DFT results

Within HSE06 on r²SCAN geometries, an O atom (bonded to 2 In and 1 Ga; 3.94 Å from the defect) at an O vacancy (charge +2; the missing O was bonded to 3 In and 1 Zn; nearest metals Zn at 1.9 Å, In at 1.9 Å, In at 2.6 Å, In at 2.9 Å and In at 3.0 Å) in a-In–Ga–Zn–O with cation ratio In:Ga:Zn = 3:1:2 (remark: such values missed their lab check; a learned potential made the glass) is found to have a ¹⁷O quadrupolar coupling constant C_Q of 5.94 MHz.
An O atom (bonded to 2 Ga and 1 Zn; 2.96 Å from the defect) at an O vacancy holding one H (charge +1; as H on metal; the missing O was bonded to 1 In, 1 Ga and 2 Zn; nearest metals Ga at 1.9 Å, In at 2.3 Å, Zn at 2.6 Å, Zn at 3.1 Å and In at 3.6 Å) in amorphous InGaZnO4 was studied in DFT-r2SCAN (remark: such values missed their lab check; a learned potential made the glass; includes a lasting rearrangement of the glass; the sign means little, as η is near 1), where its ¹⁷O quadrupolar coupling constant C_Q equals 4.12 MHz and its quadrupole asymmetry parameter η equals 0.91.
Within DFT-r2SCAN, an O atom (bonded to 2 Ga and 1 Zn; 3.61 Å from the defect) at interstitial H (charge -1; as H on metal; nearest metals Zn at 1.6 Å, In at 2.3 Å, In at 2.6 Å, Ga at 3.4 Å and In at 3.6 Å) in a-In–Ga–Zn–O with cation ratio In:Ga:Zn = 2:2:1 (remark: such values missed their lab check; a learned potential made the glass; usually not the lowest form at this charge) is found to have a ¹⁷O quadrupolar coupling constant C_Q of 4.97 MHz and a quadrupole asymmetry parameter η of 0.60.
Within DFT-r2SCAN, an O atom (bonded to 3 In; 3.84 Å from the defect) at an O vacancy (charge 0; the missing O was bonded to 3 In; nearest metals In at 1.8 Å, In at 1.8 Å, In at 3.0 Å, In at 3.2 Å and In at 3.5 Å) in a-In–Ga–Zn–O with cation ratio In:Ga:Zn = 10:1:1 (remark: such values missed their lab check; a learned potential made the glass) is found to have a ¹⁷O quadrupolar coupling constant C_Q of 5.73 MHz and a quadrupole asymmetry parameter η of 0.57.
An O atom (bonded to 3 Ga; 3.10 Å from the defect) at interstitial H (charge +1; as a hydroxyl; nearest metals Ga at 2.3 Å, Ga at 2.4 Å, Ga at 2.5 Å, Ga at 2.7 Å and Ga at 3.1 Å) in Ga2O3 in the amorphous phase was studied in HSE06 on r²SCAN geometries (remark: such values missed their lab check; a learned potential made the glass), where its ¹⁷O quadrupolar coupling constant C_Q equals 5.08 MHz.
An O atom (bonded to 2 Ga and 1 Zn; to 3 Ga and 1 Zn without the defect; 3.03 Å from the defect) at an O vacancy holding one H (charge -1; as H on metal; the missing O was bonded to 2 In, 1 Ga and 1 Zn; nearest metals In at 2.0 Å, In at 2.2 Å, Ga at 2.2 Å, Zn at 2.3 Å and Ga at 3.5 Å) in a-In–Ga–Zn–O with cation ratio In:Ga:Zn = 1:3:2 was studied in LAK on r²SCAN geometries (remark: such values missed their lab check; a learned potential made the glass; metals trap two of the electrons, and in HSE06 such forms are almost never as stable as charge +1), where its ¹⁷O quadrupolar coupling constant C_Q equals -4.06 MHz.
Within DFT-r2SCAN, an O atom (neighbours Zn at 1.89 Å (which has 4 O), Zn at 1.96 Å (4 O), In at 2.05 Å (4 O), In at 2.62 Å (6 O); 1.84 Å from the defect) at an O vacancy (charge +2; the missing O was bonded to 2 In, 1 Ga and 1 Zn; nearest metals Zn at 2.0 Å, In at 2.2 Å, Ga at 2.3 Å, In at 2.6 Å and Zn at 3.1 Å) in amorphous In-Ga-Zn oxide (In:Ga:Zn = 4:2:3) (remark: such values missed their lab check; a learned potential made the glass) is found to have a ¹⁷O quadrupolar coupling constant C_Q of 3.11 MHz and a quadrupole asymmetry parameter η of 0.64.
Within LAK on r²SCAN geometries, an O atom (bonded to 1 In and 2 Ga; 3.42 Å from the defect) at an O vacancy (charge +2; the missing O was bonded to 3 In and 1 Ga; nearest metals Ga at 2.0 Å, In at 2.3 Å, In at 2.5 Å, In at 2.7 Å and In at 3.3 Å) in amorphous indium-gallium oxide (1:1 In:Ga) (remark: such values missed their lab check; a learned potential made the glass) is found to have a ¹⁷O quadrupolar coupling constant C_Q of 5.02 MHz.
An O atom (bonded to 1 In and 3 Zn; 2.87 Å from the defect) at an O vacancy (charge 0; the missing O was bonded to 1 In and 3 Zn; nearest metals Zn at 1.6 Å, Zn at 1.7 Å, In at 2.2 Å, Zn at 2.6 Å and Zn at 3.1 Å) in amorphous indium-zinc oxide (1:5 In:Zn) was studied in LAK on r²SCAN geometries (remark: such values missed their lab check; a learned potential made the glass; the sign means little, as η is near 1), where its ¹⁷O quadrupolar coupling constant C_Q equals 2.56 MHz.
Within DFT-r2SCAN, an O atom (neighbours Ga at 1.86 Å (which has 4 O), Ga at 1.91 Å (5 O), Ga at 1.98 Å (4 O); 2.23 Å from the defect) at an O vacancy holding one H (charge +1; as H on metal; the missing O was bonded to 3 Ga; nearest metals Ga at 1.8 Å, Ga at 2.0 Å, Ga at 2.3 Å, Zn at 3.2 Å and Ga at 3.3 Å) in amorphous gallium-zinc oxide (2:1 Ga:Zn) (remark: such values missed their lab check; a learned potential made the glass) is found to have a ¹⁷O quadrupolar coupling constant C_Q of 5.79 MHz and a quadrupole asymmetry parameter η of 0.52.
Within LAK on r²SCAN geometries, an O atom (bonded to 1 Ga and 3 Zn; 3.29 Å from the defect) at an O vacancy (charge 0; the missing O was bonded to 1 In, 1 Ga and 1 Zn; nearest metals Ga at 1.4 Å, In at 1.8 Å, Zn at 2.5 Å, In at 3.5 Å and In at 3.5 Å) in amorphous In-Ga-Zn oxide (In:Ga:Zn = 1:1:4) (remark: such values missed their lab check; a learned potential made the glass) is found to have a ¹⁷O quadrupolar coupling constant C_Q of -2.17 MHz.
Within r²SCAN with semicore states, an O atom (bonded to 3 In and 1 Ga at 1.88 to 2.25 Å) in amorphous indium-gallium oxide (3:1 In:Ga) (no defects, quench #3) (remark: such values missed their lab check; a learned potential made the glass) is found to have a ¹⁷O quadrupolar coupling constant C_Q of 1.35 MHz.
Within DFT-r2SCAN, an O atom (bonded to 2 Ga and 1 Zn; 3.83 Å from the defect) at interstitial H (charge +1; as a hydroxyl; nearest metals Ga at 2.3 Å, Zn at 2.3 Å, Ga at 2.4 Å, Ga at 2.6 Å and Zn at 2.8 Å) in amorphous gallium-zinc oxide (1:1 Ga:Zn) (remark: such values missed their lab check; a learned potential made the glass) is found to have a ¹⁷O quadrupolar coupling constant C_Q of 4.48 MHz and a quadrupole asymmetry parameter η of 0.58.
Within DFT-r2SCAN, an O atom (bonded to 1 Ga and 3 Zn; 2.46 Å from the defect) at interstitial H (charge -1; as a hydroxyl; nearest metals Ga at 2.4 Å, Zn at 2.4 Å, Zn at 2.6 Å, Zn at 2.7 Å and Zn at 2.9 Å) in a-In–Ga–Zn–O with cation ratio In:Ga:Zn = 2:1:2 (remark: such values missed their lab check; a learned potential made the glass; metals trap two of the electrons, and in HSE06 such forms are almost never as stable as charge +1; includes a lasting rearrangement of the glass) is found to have a ¹⁷O quadrupolar coupling constant C_Q of 2.02 MHz and a quadrupole asymmetry parameter η of 0.69.
Within DFT-r2SCAN, an O atom (bonded to 3 In and 1 Zn; 3.82 Å from the defect) at an O vacancy (charge +2; the missing O was bonded to 3 In; nearest metals In at 2.2 Å, In at 2.2 Å, In at 2.7 Å, In at 3.4 Å and In at 3.6 Å) in a-In–Ga–Zn–O with cation ratio In:Ga:Zn = 3:1:1 (remark: such values missed their lab check; a learned potential made the glass; includes a lasting rearrangement of the glass) is found to have a ¹⁷O quadrupolar coupling constant C_Q of 1.59 MHz and a quadrupole asymmetry parameter η of 0.54.
Within LAK on r²SCAN geometries, an O atom (bonded to 4 In at 2.12 to 2.20 Å) in a-In–Ga–Zn–O with cation ratio In:Ga:Zn = 4:1:1 (no defects, quench #1) (remark: such values missed their lab check; a learned potential made the glass) is found to have a ¹⁷O quadrupolar coupling constant C_Q of -1.34 MHz.